{"compound": "amorphous oxide with a metal composition of In:Ga:Zn = 1:4:1", "system": "O atom (neighbours Ga at 1.84 Å (which has 4 O), Ga at 1.92 Å (5 O), In at 2.15 Å (4 O); 5.39 Å from the defect) at an O vacancy holding one H (charge 0; as H on metal; the missing O was bonded to 3 Ga and 1 Zn; nearest metals Ga at 1.7 Å, Ga at 1.9 Å, Ga at 2.5 Å, Zn at 2.7 Å and Ga at 3.6 Å)", "method": "r2SCAN meta-GGA", "remark": "a learned potential made the glass; it may ionize in a larger cell; this form is never the stable one in HSE06", "site-projected s spin magnetisation (PAW sphere) [electrons]": 0.010, "p-projected spin density integrated over the atomic PAW sphere [electrons]": 0.079}
{"compound": "amorphous oxide with a metal composition of In:Ga:Zn = 1:1:2", "system": "In atom (neighbours O at 2.06, 2.13, 2.15 and 2.23 Å; H at 1.93 Å; nearest metal Zn at 3.03 Å; 1.93 Å from the defect) at an O vacancy holding one H (charge 0; as H on metal; the missing O was bonded to 2 In and 2 Zn; nearest metals In at 2.0 Å, Zn at 2.1 Å, In at 2.2 Å, Zn at 2.2 Å and Zn at 3.5 Å)", "method": "HSE06 on r2SCAN geometries", "remark": "a learned potential made the glass; this form is never the stable one in HSE06", "site-projected s spin magnetisation (PAW sphere) [electrons]": 0.008, "p-projected spin density integrated over the atomic PAW sphere [electrons]": 0.009, "spin-up minus spin-down d occupation in the atom's PAW sphere [electrons]": 0.004}
{"compound": "amorphous In-Ga-Zn oxide (In:Ga:Zn = 4:2:3)", "system": "In atom (neighbours O at 2.00, 2.05, 2.07 and 2.08 Å; nearest metal Ga at 3.17 Å; 2.9 Å from the defect) at an O vacancy holding one H (charge 0; as H on metal; the missing O was bonded to 2 In and 1 Zn; nearest metals Zn at 1.9 Å, In at 1.9 Å, In at 2.9 Å, In at 2.9 Å and Ga at 3.2 Å)", "method": "LAK on r2SCAN geometries", "remark": "a learned potential made the glass; this form is never the stable one in HSE06", "site-projected s spin magnetisation (PAW sphere) [electrons]": -0.001, "p-projected spin density integrated over the atomic PAW sphere [electrons]": -0.002, "spin-up minus spin-down d occupation in the atom's PAW sphere [electrons]": 0.000}
{"compound": "amorphous oxide of In and Ga in the atomic ratio 1:1", "system": "O atom (neighbours Ga at 1.95 Å (which has 5 O), Ga at 2.11 Å (4 O), In at 2.18 Å (4 O), In at 2.32 Å (6 O); 2.69 Å from the defect) at an O vacancy with one H 3.1 Å away (charge 0; as H on metal; the missing O was bonded to 1 In and 2 Ga; the metals nearest to the vacant site are Ga at 1.9 Å, Ga at 2.2 Å, In at 2.2 Å, Ga at 2.6 Å and Ga at 3.5 Å)", "method": "r2SCAN meta-GGA", "remark": "a learned potential made the glass; it may ionize in a larger cell; this form is never the stable one in HSE06", "site-projected s spin magnetisation (PAW sphere) [electrons]": 0.013, "p-projected spin density integrated over the atomic PAW sphere [electrons]": 0.082}
{"compound": "a-InGaZnO4", "system": "H atom (neighbours Ga at 1.73 Å (which has 4 O), In at 2.05 Å (4 O); nearest O at 2.45 and 2.50 Å) at an O vacancy holding one H (charge 0; as H on metal; the missing O was bonded to 1 In, 1 Ga and 1 Zn; nearest metals Ga at 1.9 Å, Zn at 1.9 Å, In at 2.5 Å, Ga at 2.6 Å and In at 2.9 Å)", "method": "LAK on r2SCAN geometries", "remark": "a learned potential made the glass; it may ionize in a larger cell; this form is never the stable one in HSE06", "site-projected s spin magnetisation (PAW sphere) [electrons]": 0.011}
{"compound": "amorphous oxide of In and Ga in the atomic ratio 1:2", "system": "Ga atom (neighbours O at 1.86, 1.91, 1.93 and 1.97 Å; nearest metal In at 3.08 Å; 2.0 Å from the defect) at an O vacancy (charge +1; the missing O was bonded to 1 In and 2 Ga; nearest metals Ga at 2.0 Å, In at 2.0 Å, Ga at 2.5 Å, Ga at 3.0 Å and Ga at 3.4 Å)", "method": "LAK on r2SCAN geometries", "remark": "a learned potential made the glass; this form is never the stable one in HSE06", "site-projected s spin magnetisation (PAW sphere) [electrons]": 0.013, "p-projected spin density integrated over the atomic PAW sphere [electrons]": 0.014, "spin-up minus spin-down d occupation in the atom's PAW sphere [electrons]": 0.007}
{"compound": "amorphous oxide with a metal composition of In:Ga:Zn = 2:1:3", "system": "In atom (neighbours O at 2.10, 2.12, 2.19, 2.22, 2.22 and 2.29 Å; nearest metal Zn at 2.97 Å; 5.39 Å from the defect) at an O vacancy holding one H (charge 0; as H on metal; the missing O was bonded to 1 In and 2 Zn; nearest metals Zn at 1.9 Å, In at 2.2 Å, Zn at 2.2 Å, In at 2.8 Å and Zn at 3.1 Å)", "method": "r2SCAN meta-GGA", "remark": "a learned potential made the glass; it may ionize in a larger cell; this form is never the stable one in HSE06", "site-projected s spin magnetisation (PAW sphere) [electrons]": 0.003, "p-projected spin density integrated over the atomic PAW sphere [electrons]": 0.002, "spin-up minus spin-down d occupation in the atom's PAW sphere [electrons]": 0.001}
{"compound": "amorphous oxide with a metal composition of In:Ga:Zn = 1:3:6", "system": "Ga atom (neighbours O at 1.83, 1.86 and 1.92 Å; H at 1.59 Å; nearest metal Zn at 3.02 Å; 1.59 Å from the defect) at an O vacancy holding one H (charge 0; as H on metal; the missing O was bonded to 2 Ga and 2 Zn; nearest metals Ga at 1.8 Å, Ga at 2.1 Å, Zn at 2.5 Å, Zn at 2.9 Å and Zn at 2.9 Å)", "method": "HSE06 on r2SCAN geometries", "remark": "a learned potential made the glass; this form is never the stable one in HSE06", "site-projected s spin magnetisation (PAW sphere) [electrons]": 0.011, "p-projected spin density integrated over the atomic PAW sphere [electrons]": 0.014, "spin-up minus spin-down d occupation in the atom's PAW sphere [electrons]": 0.002}
{"compound": "amorphous oxide of Ga and Zn in the atomic ratio 1:1", "system": "O atom (neighbours Ga at 1.89 Å (which has 3 O), Zn at 1.92 Å (4 O), Zn at 2.05 Å (4 O), Ga at 2.29 Å (5 O); 2.84 Å from the defect) at an O vacancy holding one H (charge 0; as H on metal; the missing O was bonded to 3 Ga; nearest metals Ga at 1.9 Å, Ga at 2.0 Å, Ga at 2.4 Å, Zn at 2.9 Å and Zn at 3.4 Å)", "method": "HSE06 on r2SCAN geometries", "remark": "a learned potential made the glass; it may ionize in a larger cell; this form is never the stable one in HSE06", "site-projected s spin magnetisation (PAW sphere) [electrons]": 0.006, "p-projected spin density integrated over the atomic PAW sphere [electrons]": 0.035}
{"compound": "amorphous oxide of In and Zn in the atomic ratio 1:3", "system": "H atom (neighbours Zn at 1.66 Å (which has 3 O), Zn at 1.67 Å (3 O); nearest O at 2.72 and 2.85 Å) at an O vacancy holding one H (charge 0; as H on metal; the missing O was bonded to 4 Zn; nearest metals Zn at 1.9 Å, Zn at 2.1 Å, Zn at 2.1 Å, Zn at 2.7 Å and Zn at 3.3 Å)", "method": "HSE06 on r2SCAN geometries", "remark": "a learned potential made the glass; the structure isn't a minimum in HSE06; it may ionize in a larger cell; this form is never the stable one in HSE06", "site-projected s spin magnetisation (PAW sphere) [electrons]": 0.002}
{"compound": "amorphous In-Ga-Zn oxide (In:Ga:Zn = 3:2:1)", "system": "Ga atom (neighbours O at 1.81, 1.82 and 1.85 Å; nearest metal Zn at 2.99 Å; 1.72 Å from the defect) at an O vacancy with one H 3.3 Å away (charge 0; as H on metal; the missing O was bonded to 1 Ga and 3 Zn; the metals nearest to the vacant site are Ga at 1.7 Å, In at 1.9 Å, Zn at 2.2 Å, Ga at 3.3 Å and In at 3.8 Å)", "method": "HSE06 on r2SCAN geometries", "remark": "a learned potential made the glass; this form is never the stable one in HSE06", "site-projected s spin magnetisation (PAW sphere) [electrons]": 0.043, "p-projected spin density integrated over the atomic PAW sphere [electrons]": 0.069, "spin-up minus spin-down d occupation in the atom's PAW sphere [electrons]": 0.013}
{"compound": "amorphous oxide with a metal composition of In:Ga:Zn = 1:2:1", "system": "O atom (neighbours Ga at 1.86 Å (which has 3 O), Ga at 1.99 Å (6 O), In at 2.11 Å (6 O), In at 2.57 Å (5 O); 2.87 Å from the defect) at an O vacancy with one H 2.0 Å away (charge 0; as H on metal; the missing O was bonded to 2 Ga and 1 Zn; the metals nearest to the vacant site are Ga at 1.6 Å, Zn at 2.1 Å, Ga at 2.3 Å, Ga at 3.1 Å and Zn at 3.1 Å)", "method": "r2SCAN meta-GGA", "remark": "a learned potential made the glass; this form is never the stable one in HSE06", "site-projected s spin magnetisation (PAW sphere) [electrons]": 0.004, "p-projected spin density integrated over the atomic PAW sphere [electrons]": 0.058}
{"compound": "amorphous oxide of In and Zn in the atomic ratio 1:2", "system": "Zn atom (neighbours O at 1.92, 1.98 and 1.99 Å; H at 1.63 Å; nearest metal Zn at 2.71 Å; 1.63 Å from the defect) at an O vacancy holding one H (charge 0; as H on metal; the missing O was bonded to 1 In and 3 Zn; nearest metals Zn at 2.0 Å, Zn at 2.3 Å, Zn at 2.3 Å, In at 2.4 Å and Zn at 2.7 Å)", "method": "r2SCAN meta-GGA", "remark": "a learned potential made the glass; it may ionize in a larger cell; this form is never the stable one in HSE06", "site-projected s spin magnetisation (PAW sphere) [electrons]": 0.003, "p-projected spin density integrated over the atomic PAW sphere [electrons]": 0.005, "spin-up minus spin-down d occupation in the atom's PAW sphere [electrons]": 0.002}
{"compound": "amorphous Ga-Zn oxide (Ga:Zn = 1:2)", "system": "Ga atom (neighbours O at 1.80, 1.83, 1.88 and 1.93 Å; nearest metal Zn at 2.85 Å; 6.35 Å from the defect) at an O vacancy holding one H (charge 0; as H on metal; the missing O was bonded to 1 Ga and 3 Zn; nearest metals Ga at 1.7 Å, Zn at 2.0 Å, Zn at 2.8 Å, Zn at 3.1 Å and Ga at 3.5 Å)", "method": "LAK on r2SCAN geometries", "remark": "a learned potential made the glass; the structure isn't a minimum in HSE06; it may ionize in a larger cell; this form is never the stable one in HSE06", "site-projected s spin magnetisation (PAW sphere) [electrons]": 0.003, "p-projected spin density integrated over the atomic PAW sphere [electrons]": 0.000, "spin-up minus spin-down d occupation in the atom's PAW sphere [electrons]": 0.001}
{"compound": "amorphous oxide with a metal composition of In:Ga:Zn = 3:1:2", "system": "Ga atom (neighbours O at 1.82, 1.84, 1.85 and 1.88 Å; nearest metal Zn at 2.98 Å; 4.24 Å from the defect) at an O vacancy with one H 2.7 Å away (charge 0; as H on metal; the missing O was bonded to 1 In, 1 Ga and 2 Zn; the metals nearest to the vacant site are Ga at 1.7 Å, In at 2.0 Å, Zn at 2.8 Å, Zn at 3.0 Å and Zn at 3.0 Å)", "method": "LAK on r2SCAN geometries", "remark": "a learned potential made the glass; it may ionize in a larger cell; this form is never the stable one in HSE06", "site-projected s spin magnetisation (PAW sphere) [electrons]": 0.002, "p-projected spin density integrated over the atomic PAW sphere [electrons]": 0.001, "spin-up minus spin-down d occupation in the atom's PAW sphere [electrons]": 0.001}
{"compound": "amorphous oxide of Ga and Zn in the atomic ratio 2:1", "system": "O atom (neighbours Ga at 1.87 Å (which has 4 O), Ga at 1.89 Å (4 O), Ga at 1.92 Å (3 O); 3.18 Å from the defect) at an O vacancy holding one H (charge 0; as H on metal; the missing O was bonded to 2 Ga and 1 Zn; nearest metals Ga at 1.8 Å, Ga at 2.0 Å, Zn at 2.4 Å, Ga at 3.6 Å and Ga at 3.6 Å)", "method": "r2SCAN meta-GGA", "remark": "a learned potential made the glass; it may ionize in a larger cell; this form is never the stable one in HSE06", "site-projected s spin magnetisation (PAW sphere) [electrons]": 0.010, "p-projected spin density integrated over the atomic PAW sphere [electrons]": 0.034}
{"compound": "amorphous oxide with a metal composition of In:Ga:Zn = 2:1:1", "system": "O atom (neighbours Ga at 1.88 Å (which has 5 O), In at 2.14 Å (6 O), In at 2.33 Å (6 O), In at 2.44 Å (4 O); 3.51 Å from the defect) at an O vacancy with one H 2.4 Å away (charge 0; as H on metal; the missing O was bonded to 1 In and 2 Ga; the metals nearest to the vacant site are In at 1.8 Å, In at 2.4 Å, Ga at 2.6 Å, Zn at 3.0 Å and Ga at 3.5 Å)", "method": "r2SCAN meta-GGA", "remark": "a learned potential made the glass; this form is never the stable one in HSE06", "site-projected s spin magnetisation (PAW sphere) [electrons]": 0.004, "p-projected spin density integrated over the atomic PAW sphere [electrons]": 0.032}
{"compound": "amorphous oxide with a metal composition of In:Ga:Zn = 2:3:1", "system": "In atom (neighbours O at 2.09, 2.11, 2.16, 2.16 and 2.44 Å; nearest metal Ga at 3.24 Å; 2.3 Å from the defect) at an O vacancy with one H 3.4 Å away (charge 0; as H on metal; the missing O was bonded to 2 In and 2 Ga; the metals nearest to the vacant site are In at 2.2 Å, In at 2.3 Å, Zn at 2.4 Å, In at 2.7 Å and Ga at 3.2 Å)", "method": "LAK on r2SCAN geometries", "remark": "a learned potential made the glass; this form is never the stable one in HSE06", "site-projected s spin magnetisation (PAW sphere) [electrons]": 0.047, "p-projected spin density integrated over the atomic PAW sphere [electrons]": 0.019, "spin-up minus spin-down d occupation in the atom's PAW sphere [electrons]": 0.005}
{"compound": "amorphous oxide with a metal composition of In:Ga:Zn = 1:1:4", "system": "O atom (neighbours Zn at 1.88 Å (which has 4 O), In at 2.06 Å (3 O), In at 2.14 Å (5 O); 2.91 Å from the defect) at an O vacancy with one H 3.6 Å away (charge 0; as H on metal; the missing O was bonded to 2 In and 2 Zn; the metals nearest to the vacant site are In at 1.9 Å, In at 2.2 Å, Zn at 2.3 Å, Zn at 2.5 Å and In at 3.5 Å)", "method": "HSE06 on r2SCAN geometries", "remark": "a learned potential made the glass; it may ionize in a larger cell; this form is never the stable one in HSE06", "site-projected s spin magnetisation (PAW sphere) [electrons]": 0.008, "p-projected spin density integrated over the atomic PAW sphere [electrons]": 0.061}